Computed values

* Hf-site Zn near the a-HfO₂/a-InGa₃Zn₂O₈ interface, 0.9 Å from interface 2 in a-HfO₂, coordinated by 6 O: hybrid DFT (HSE06) (remark: one site in one model; involves a charge at which the stack's own anions bond to each other; this method missed its lab check; includes rebonding) mass-weighted displacement ΔQ between the charge states (0/-2) 10.4 amu^½ Å
* W(NtBu)2(NMe2)2 adsorbed on Si(111), with one Cl on each top Si atom, coverage 0.65 per nm², intact: HSE06-D3//r2SCAN+rVV10 (remark: not checked against measurements; the gap nearly closes, so it's sensitive to the cell and method) adsorption energy (negative if bound) -0.72 eV
* heavily doped GaSb (F-43m) with 1.56% substitution of Ga by Zn ([Zn] = 2.7×10²⁰ cm⁻³), ordered neutral dopants, r2SCAN+rVV10 lattice parameters of the pristine host, spin-orbit coupling neglected: LAK on r2SCAN geometries (remark: the same calculation in HSE06 missed its lab check) rise of the absorption edge (undoped host with as many holes in rigid bands) 0.319 eV, optical effective mass (undoped host with as many holes in rigid bands) 0.310 m_e, unscreened plasma energy (undoped host with as many holes in rigid bands) 1.10 eV
* bare (10-10) surface of AlN, ordered monolayer of the phosphonic acid C11H23O3P (R-PO(OH)2 → RPO3H* + H*, R = undec-10-enyl, H* on a surface anion), 3.24 × 10¹⁴ molecules/cm², 1 per cell: BEEF-vdW on rev-vdW-DF2 geometries (remark: this kind of calculation missed its lab check; such changes were mostly too negative; protons moved, so the layer isn't quite the equation's product) change in work function on coating (the step in the vacuum level, with no band bending) 1.10 eV
* beta-Ga2O3 (C2/m), S on O's site next to a vacancy of Ga, on the Ga site with 4 O neighbours at a mean 1.84 Å and the O site with 3 Ga neighbours at a mean 1.91 Å, net spin 1 μB at charge -2 and 0 μB at charge -3: DD-r2SCAN + one-dimensional multiphonon theory with HSE06 coupling (remark: one charge is never the lowest (negative U); such values missed their lab check badly, and real capture can be far faster) direct multiphonon capture cross-section at 300 K (electron capture at charge -2) 8.1e-21 cm²
* F* on Al/Cu-terminated η2-CuAl(001) (b < c < a), in-plane cell area 1.23 nm²: rev-vdW-DF2 (remark: the surface itself rearranges) work function (6.5 per nm²) 5.78 eV, mean Bader charge per adsorbate (6.5 per nm²) -0.90 e
* amorphous ternary oxide containing indium and gallium in a mole ratio of 1 to 5, Ga atom (with a share of the trapped electrons; neighbours O at 1.89, 1.91 and 2.03 Å; nearest metal Ga at 2.44 Å; 2.77 Å from the defect) at interstitial H (charge -1; as a hydroxyl; nearest metals Ga at 2.2 Å, In at 2.6 Å, Ga at 2.8 Å, Ga at 2.8 Å and Ga at 3.1 Å): DFT (r2SCAN) (remark: such values missed their lab check; a learned potential made the glass; metals trap two of the electrons, and in HSE06 such forms are almost never as stable as charge +1; includes a lasting rearrangement of the glass) quadrupole coupling C_Q of ⁷¹Ga 28.9 MHz, field-gradient asymmetry η 0.56
* gaseous P(OEt)3, name: triethoxyphosphine: G0W0@ωB97X-D3(BJ)//ωB97X-D3(BJ) binding energy of occupied level 13 (counted from the highest, with levels of like energy grouped) 14.8 eV, binding energy of occupied level 14 (counted from the highest, with levels of like energy grouped) 15.0 eV, binding energy of occupied level 15 (counted from the highest, with levels of like energy grouped) 15.9 eV, binding energy of occupied level 16 (counted from the highest, with levels of like energy grouped) 16.3 eV, binding energy of occupied level 17 (counted from the highest, with levels of like energy grouped) 17.1 eV, binding energy of occupied level 18 (counted from the highest, with levels of like energy grouped) 18.9 eV
* rutile GeO₂ (P4₂/mnm, tetragonal), (Sb_Ge–Si_Ge) defect complex, +1 charge state, C_2v configuration: RPBE at r2SCAN's lattice mean distance from Si to 4 O neighbours (for the defect's Si) 1.783 Å
* fluorinated monoclinic HfO2(-111), with 18.3 F per nm², O atom (bonded to Mo) of intact adsorbed MoOCl4, coverage 0.76 per nm²: HSE06 ΔSCF on r2SCAN+rVV10 geometries (remark: not checked against measurements; the surface is metastable, as it has a lower form) core-level O 1s binding-energy shift (relative to O bonded to Mo in gaseous MoOCl4) -1.06 eV
* gas-phase electron-impact dissociative ionization of SiCl₃(hmds) to SiCl₃⁺ + hmds, with 2 electrons outgoing, hmds: bis(trimethylsilyl)amido: PBE0-D3(BJ)//ωB97X-D3(BJ) (remark: not checked against measurements) thermochemical threshold energy at 0 K 12.59 eV
* Si0.5Ge0.5(100)-(2×1), with one H on each dimer atom, C atom (in C2H6In; bonded to 3 H and In; one of 2 alike) of the adsorbed product of the step Si-H* + InMe3 → Si-InMe2* + CH4, coverage 0.82 per nm²: r2SCAN ΔSCF on r2SCAN+rVV10 geometries (remark: its lab check passed, but had no case like this; one random arrangement of the alloy; the product may have lower forms) core-level C 1s binding energy (from the vacuum level of the adsorbate-free surface, calibrated to one measured line) 288.13 eV
* In-Ga-Zn oxide (amorphous, 3:1:1 metal atomic ratio), Zn atom (bonded to 4 O at 1.89 to 2.05 Å), pristine, quenched model 5: LAK on r2SCAN geometries (remark: such values missed their lab check; a learned potential made the glass) quadrupole coupling C_Q of ⁶⁷Zn 22.7 MHz
* 2H-MoTe₂:I (P63/mmc, [I] = 2.6×10²⁰ cm⁻³, 1% of Te sites), periodically doped bulk layered solid, neutral dopants, cell held at the pristine r2SCAN+rVV10 size and shape, no spin-orbit interaction: LAK on r2SCAN+rVV10 geometries (remark: not checked against measurements) dopant scattering potential for electrons (rms matrix element times cell volume, between states 0.71 Å⁻¹ apart and 0.00 eV from the band edge) 28 eV Å³
* theta-Al₂O₃ (C2/m, monoclinic), (F_O–N_O) defect complex, charge +1, spin 1/2, on the O site with 3 Al at a mean 1.83 Å and the O site with 3 Al at a mean 1.79 Å, about C1 symmetry, nucleus: O with 3 Al at 1.76 to 1.90 Å, 2.62 Å from the atom with the most spin: r2SCAN on HSE06 geometries (remark: in a test radical the isotropic part was over 25% off the all-electron value) isotropic ¹⁷O hyperfine coupling a -25.0 MHz, axial ¹⁷O hyperfine coupling b (A∥ = a + 2b) -11.1 MHz
* SiO₂ on polar Al₀.₂₅Ga₀.₇₅N surfaces, O atom (bonded to 1 Si at 1.60 Å and 1 Ga at 1.81 Å with an angle of 120°; 3.1 Å from the defect's centre; 1.0 Å into the amorphous SiO2 from the interface at the metal face (0001) of Al0.25Ga0.75N) at a Ga dangling bond (backed by three N) (charge -1; 0.2 Å into the Al0.25Ga0.75N from the interface at the metal face (0001) of Al0.25Ga0.75N) in a stack: HSE06 ΔSCF (remark: atoms' shifts narrowly missed their lab check; one small model of the interface) core-level O 1s binding-energy shift (relative to the mean line inside the amorphous SiO2 without the defect) -2.23 eV
* a single Fe adatom at a B step (with a triangular microfacet) of Cu(111): RPBE (remark: the same calculation in r2SCAN+rVV10 missed its lab check on metal adatoms) adsorption energy at the step's foot, from the free atom (negative if bound) -3.039 eV
* unsupported (111) nanosheet comprising 6 cationic layers of m-HfO₂ (P21/c), unpassivated, 49 Å² cell containing 2 Al_Hf and 1 oxygen vacancy, dopants in the second cation layer from the surface: r2SCAN+rVV10 (remark: not checked against measurements) solution energy (taking up corundum and giving off monoclinic HfO2) 1.155 eV per Al, change on doping in the vacuum-level step (face near the dopants minus far face) -0.18 eV
* amorphous InGaZnO₄ with a surface OH density of 6.9 nm⁻², band of the bend of OH bonded to Ga (the higher in wavenumber of 2 such; one mode per cell) at the reacting site before the step O-H* + AlMe3 → O-AlMe2* + CH4, in-plane cell area of 1.2 nm²: rev-vdW-DF2 (remark: such values missed their lab check in r2SCAN+rVV10; one small patch, and a learned potential made the glass) harmonic wavenumber 872 cm-1
* CHOH adsorbed on O-precovered Ru(0001) with 5.9 O atoms per nm², in-plane cell area 1.02 nm²: RPBE//rev-vdW-DF2 (remark: the same calculation in rev-vdW-DF2 missed its lab check on clean surfaces) formation energy (against CH4(g), H2O(g) and H2(g)) 2.09 eV
* Ru impurity at the bcc W Σ9 (114)[1-10] symmetric tilt GB, replacing W, 4.69 solute atoms per nm²: PBEsol + SOC + Landauer transport (remark: the same calculation in r2SCAN missed its lab check on pure metals' clean boundaries; the functionals differ widely on the added resistance; may not be converged) specific resistance added to the clean boundary's -0.14 fΩ m², specific resistance 1.46 fΩ m², mean electron reflection probability 54.0 %, Landauer conductance per area 0.3708 ×10¹⁵ S/m²
* the reaction cyclo[CH(SiH2)CHCHCHCH]* → (Cp)* + SiH2* on Mo/Si-terminated tetragonal MoSi2(110): RPBE//rev-vdW-DF2 activation barrier from the adsorbed reactant 0.58 eV
* V₂AlC (P6₃/mmc, hexagonal), vacancy-assisted potassium migration, substitutional on the Al site, paired with V_Al: DFT (r2SCAN) (remark: not checked against measurements; activation energies built on it missed their lab check) migration barrier (within the (001) plane) 1.44 eV, top of the highest hop in which the guest moves (above the lowest guest-vacancy pair) 1.44 eV
* NiAl (Pm-3m, cubic), adsorbed O* on the (110) facet, bulk-terminated (5 4 -1) vicinal surface with [1-11] steps and 10.5 Å wide terraces, O in a step site with 9.9 Å of step per O, coordinated to 1 Al of the step edge, 1 Al of the terrace and 1 Ni of the step edge: RPBE on rescaled PBEsol geometries (remark: not checked against measurements) energy relative to its best terrace site -0.27 eV
* single cobalt adatom on Ta(110) whose surface layer is a quarter Zn: RPBE (remark: not checked against measurements; functionals disagree on its spin; the added element's arrangement is assumed) hopping diffusion barrier in the easiest direction 0.884 eV
* amorphous ternary oxide containing indium and gallium in a mole ratio of 3 to 1, O atom (bonded to 3 In and 1 Ga; 2.90 Å from the defect) (the higher in coupling of 2 such) at an O vacancy (charge 0; the missing O was bonded to 3 In and 1 Ga; nearest metals Ga at 1.6 Å, In at 2.0 Å, In at 2.3 Å, In at 2.7 Å and Ga at 3.4 Å): DFT (r2SCAN) (remark: such values missed their lab check; a learned potential made the glass; it may ionize in a larger cell) quadrupole coupling C_Q of ¹⁷O 2.03 MHz, field-gradient asymmetry η 0.62
* wurtzite ZnO (P63mc), Cu on Zn's site next to a vacancy of Zn, net spin 3 μB at charge 0 and 2 μB at charge -1: hybrid DFT (HSE06) (remark: a lower electronic state was found; the carrier changes its orbital on the way; such barriers missed their lab check, and real ones can be far lower) Marcus capture barrier (electron capture at charge 0) 0.39 eV, Marcus capture barrier (hole capture at charge -1) 0.00 eV
* surface reaction Mo(NH₃)(CO)₆(ads) → Mo(CO)₆(ads) + NH₃(ads) on Mo/N-terminated β-Mo₂N(001): rev-vdW-DF2 (remark: this method missed its lab check; only an estimate, as no saddle converged) activation barrier from the adsorbed reactant 0.62 eV
* amorphous ternary oxide containing indium and zinc in a mole ratio of 2 to 1, O atom (neighbours Zn at 2.03 Å (which has 4 O), Zn at 2.08 Å (4 O), In at 2.09 Å (5 O), In at 2.17 Å (5 O); 3.36 Å from the defect) at an O vacancy (charge +2; the missing O was bonded to 3 In; nearest metals In at 2.0 Å, In at 2.3 Å, Zn at 3.3 Å, In at 3.3 Å and In at 3.6 Å): LAK on r2SCAN geometries (remark: such values missed their lab check; a learned potential made the glass; the structure isn't a minimum in HSE06; includes a lasting rearrangement of the glass) quadrupole coupling C_Q of ¹⁷O -2.54 MHz, field-gradient asymmetry η 0.63
* monoclinic ZrO₂, (Ga_Zr–Sc_Zr) defect complex, charge -1, spin 1/2, about C1 symmetry, nucleus: Zr with 7 O at 2.05 to 2.28 Å, 2.28 Å from the atom with the most spin: PBEsol on HSE06 geometries (remark: this charge is never the stable one; the isotropic part is numerically unsure by about 3 MHz; the isotropic part lacks core polarization) isotropic ⁹¹Zr hyperfine coupling a 8.41 MHz
* amorphous ternary oxide containing indium and gallium in a mole ratio of 2 to 1, O atom (bonded to 2 In and 1 Ga; 2.75 Å from the defect) at interstitial H (charge -1; as H on metal; nearest metals Ga at 1.7 Å, In at 1.9 Å, Ga at 3.0 Å, In at 3.2 Å and In at 3.4 Å): HSE06 on r2SCAN geometries (remark: such values missed their lab check; a learned potential made the glass; the structure isn't a minimum in HSE06; usually not the lowest form at this charge) quadrupole coupling C_Q of ¹⁷O 5.92 MHz
* LiNbO₃ (R3c, rhombohedral), (10-11) slab, LiNbO₃-type structure, 16.9 Å slab relaxed in a 1×1 surface cell, corrugated cut interlocking by 0.60 Å, O-terminated on both faces, on one face, Nb atom 1.31 Å below the outermost atom: DFT (r2SCAN) (remark: may depend on the slab's thickness; the slab may have begun to change phase, so it may depend on the thickness) outward displacement from the bulk site -0.27 Å, lateral displacement from the bulk site 1.35 Å, Bader charge 2.74 e, shortest Nb-O distance 1.788 Å